DFT results

| crystal | system | theory | remark | interfacial Nb–O contact density (Nb in the film, O in the electrode) [per nm²] | smallest interatomic separation between film-side Nb and electrode-side O [Å] | ⟨d⟩ of Nb(film)–O(electrode) contacts [Å] | interfacial O–Sr contact density (O in the film, Sr in the electrode) [per nm²] | smallest interatomic separation between film-side O and electrode-side Sr [Å] | ⟨d⟩ of O(film)–Sr(electrode) contacts [Å] |
|---|---|---|---|---|---|---|---|---|---|
| a shorted capacitor of tetragonal (P4mm) KNbO3 (001) between SrO-ended SrMoO3(001) electrodes | 17 cation planes thick, ending in NbO2, cubic perovskite SrMoO3 strained to fit the film, abrupt single-domain model, at the interface that the polarization points away from | r2SCAN+rVV10 | not checked against measurements | 6.3 | 2.08 | 2.08 | 25.4 | 2.71 | 2.71 |